[HSE06+D3] N16S15F48Te (Cm, No. 8): calculated band gap with SOC = 3.82 eV, theoretical density = 2.28 g/cm3, energy above the convex hull of competing phases = 515 meV/atom